Simulation summary

- trigonal S1 Te7 V2 W2 (#156), (0001) in-plane biaxial strain of -1%: r²SCAN+rVV10 net magnetic moment μ 0.2 μB per atom
- orthorhombic Cr1 Ni3 (#47), (001) in-plane biaxial strain of +1.5%: optB86b-vdW net magnetic moment μ 0.0 μB per atom
- orthorhombic Co2 Fe1 Mn1 Ni4 (#25): optPBE-vdW net magnetic moment μ 1.4 μB per atom
- orthorhombic Cl1 Fe1 O4 W1 (#59), ↑↑↓↓: LDA+U net magnetic moment μ 0.0 μB per atom
- Ba2CrNbO6 (Fm-3m): BLYP (remark: not the ground state) net magnetic moment μ 0.3 μB per atom
- monoclinic Co4 Fe4 Ge3 Si1 (#8): DFT (PBEsol) net magnetic moment μ 0.8 μB per atom
- RhNi7 (Fm-3m): GAM net magnetic moment μ 0.7 μB per atom
- Mn2Pd4SiGe (Amm2), spins alternating (100) planes: DFT (PBEsol) net magnetic moment μ 0.0 μB per atom
- Co2Au3In2Bi (Pmm2): DFT-LDA net magnetic moment μ 0.4 μB per atom
- orthorhombic Fe8 Mn1 Pd1 Pt2 (#38), strained +6.75% in shear between [001] and [010]: r²SCAN+rVV10 (remark: not the ground state) net magnetic moment μ 2.4 μB per atom
- cubic V3 Zn1 (#221): DFT (PBEsol) net magnetic moment μ 0.1 μB per atom
- tetragonal Cu6 Fe2 Ge1 S8 (#115): BEEF-vdW (remark: not the ground state) net magnetic moment μ 0.4 μB per atom
- monoclinic S2 Se2 Sn1 V1 (#6): rev-vdW-DF2 net magnetic moment μ 0.1 μB per atom
- rhombohedral nickel(III) chloride (#167): vdW-DF2 net magnetic moment μ 0.2 μB per atom
- Mn2IrCo2AuAl2 (Imma): DFT (PBEsol) net magnetic moment μ 1.2 μB per atom
- tetragonal Ag1 Al3 Mn2 (#123), under uniaxial strain of -4.5% in the [001] direction, other dimensions fixed: SCAN+rVV10 net magnetic moment μ 0.8 μB per atom